We ran r2SCAN meta-GGA on Al2Ga2Zn (Ibam, No. 72) and found that its zinc 3d occupation number per atom is 10, its occupied Zn 3d band center relative to the Fermi level is -7.86 eV, its gallium 4s occupation number per atom is 1.2, its occupied Ga 4s band center relative to the Fermi level is -6.04 eV, its gallium 4p occupation number per atom is 2.2 and its occupied Ga 4p band center relative to the Fermi level is -3.74 eV.
When Cs2F7Pb2Tl (C2/m, No. 12) is calculated with r2SCAN shifted to the HSE06 gap, the direct-transition absorption onset at α = 1 × 10⁴ cm⁻¹ is 4.50 eV, the computed absorption onset energy minus bandgap is 0.42 eV, the direct-transition absorption onset at α = 10 × 10⁴ cm⁻¹ is 4.65 eV, the optical absorption coefficient for vertical transitions at a wavelength of 589 nm is 0.00 per μm and the ideal PCE at 0.5 μm absorber thickness (direct transitions only) is 0.0 %.